Simulation summary

Within SevenNet-0 (machine-learned potential), trigonal La$_3$Sb$_2$Te [P$\bar{3}$m1, no. 164] is found to have a formation energy of -1.44 eV per atom.
cadmium nickel gold nitride (CdNi₂AuN) [P4/mmm] was studied in r2SCAN, where its formation energy equals 0.15 eV per atom.
Within r2SCAN, tetragonal VSiW [I4mm, no. 107] is found to have a formation energy of -0.21 eV per atom.
triclinic ordered WS$_{0.5}$Se$_{1.5}$ [P$\bar{1}$, no. 2] was studied in rVV10, where its formation energy equals -0.48 eV per atom.
trigonal MnSF [P3m1, no. 156] was studied in rVV10 (remark: not the ground state), where its formation energy equals -1.36 eV per atom.
Within PBEsol, orthorhombic Pt$_5$Au [Cmmm, no. 65] is found to have a formation energy of 0.04 eV per atom.
Within PET-MAD-S 1.6 (machine-learned potential), Sr2Mg2SiGe [P4mm] is found to have a formation energy of -0.58 eV per atom.
Ti5MoAu2 [P-4m2] was studied in PBEsol, where its formation energy equals -0.37 eV per atom.
trigonal VTaNb [P3m1, no. 156] was studied in HSE06 (remark: doubtful: it includes the strain energy of another functional's geometry), where its formation energy equals 0.08 eV per atom.
cubic Cu$_2$Ge [Fm$\bar{3}$m, no. 225] was studied in r²SCAN+D3(BJ), where its formation energy equals 0.17 eV per atom.
orthorhombic CaCdHf$_2$O$_6$ [Imm2, no. 44] was studied in HSE06 (remark: doubtful: it includes the strain energy of another functional's geometry), where its formation energy equals -3.09 eV per atom.
Within rVV10, triclinic PdPt$_2$TeS$_4$Se [P1, no. 1] is found to have a formation energy of -0.36 eV per atom.